1. tetragonal La2FeRuAs2O2 (space group P-4m2): r2SCAN avg. Bader charge (La) 2.00 e, avg. Bader charge (Fe) 0.51 e, avg. Bader charge (Ru) -0.27 e, avg. Bader charge (As) -0.77 e, avg. Bader charge (O) -1.35 e
2. orthorhombic scandium hafnium silicide (ScHfSi4) (space group Amm2): r2SCAN avg. Bader charge (Sc) 1.46 e, avg. Bader charge (Hf) 1.48 e, avg. Bader charge (Si) -0.74 e
3. monoclinic nickel manganese oxide (NiMn4O8) (space group C2/m): r2SCAN+U avg. Bader charge (Ni) 1.37 e, avg. Bader charge (Mn) 1.90 e, avg. Bader charge (O) -1.12 e
4. orthorhombic intermetallic Ta6W5Fe (space group Immm): r2SCAN avg. Bader charge (Ta) 0.72 e, avg. Bader charge (W) -0.75 e, avg. Bader charge (Fe) -0.59 e
5. monoclinic platinum titanium sulfide (Pt2TiS6) (space group C2/m): r2SCAN+rVV10 avg. Bader charge (Pt) 0.52 e, avg. Bader charge (Ti) 1.89 e, avg. Bader charge (S) -0.49 e
6. monoclinic cesium thallium chloride (Cs5TlCl6) (space group C2/m): r2SCAN+rVV10 avg. Bader charge (Cs) 0.85 e, avg. Bader charge (Tl) 0.73 e, avg. Bader charge (Cl) -0.83 e
7. hexagonal intermetallic BaIrAl9 (space group P6_3/mmc): r2SCAN avg. Bader charge (Ba) 1.13 e, avg. Bader charge (Ir) -5.41 e, avg. Bader charge (Al) 0.48 e
8. Li2PtAl (space group F-43m): r2SCAN avg. Bader charge (Li) 0.84 e, avg. Bader charge (Pt) -3.15 e, avg. Bader charge (Al) 1.47 e
9. tetragonal intermetallic Pd2CuAu (space group P4/mmm): r2SCAN avg. Bader charge (Pd) -0.10 e, avg. Bader charge (Cu) 0.27 e, avg. Bader charge (Au) -0.08 e
10. monoclinic Bi(HSeO3)(SeO3) (space group Cc): r2SCAN+rVV10 avg. Bader charge (Bi) 2.06 e, avg. Bader charge (H) 0.63 e, avg. Bader charge (Se) 2.09 e, avg. Bader charge (O) -1.15 e
11. ScMnGa (space group P63/mmc): r2SCAN avg. Bader charge (Sc) 1.43 e, avg. Bader charge (Mn) -0.12 e, avg. Bader charge (Ga) -1.31 e
12. tetragonal lithium nickel scandium fluoride (LiNiScF6) (space group P4_2nm): r2SCAN+U avg. Bader charge (Li) 0.92 e, avg. Bader charge (Ni) 1.51 e, avg. Bader charge (Sc) 2.26 e, avg. Bader charge (F) -0.78 e
13. CdHfTeO6 (space group P-31c): r2SCAN avg. Bader charge (Cd) 1.44 e, avg. Bader charge (Hf) 2.72 e, avg. Bader charge (Te) 3.43 e, avg. Bader charge (O) -1.27 e
14. orthorhombic Sn2O(CN2) (space group Pccn): r2SCAN avg. Bader charge (Sn) 1.36 e, avg. Bader charge (C) 1.80 e, avg. Bader charge (O) -1.34 e, avg. Bader charge (N) -1.60 e
15. trigonal KScGeBr6 (space group P-31c): r2SCAN+rVV10 avg. Bader charge (K) 0.86 e, avg. Bader charge (Sc) 1.92 e, avg. Bader charge (Ge) 1.04 e, avg. Bader charge (Br) -0.64 e
16. hexagonal tin tantalum selenide (SnTa3Se6) (space group P6_3/mcm): r2SCAN avg. Bader charge (Sn) 1.02 e, avg. Bader charge (Ta) 1.52 e, avg. Bader charge (Se) -0.93 e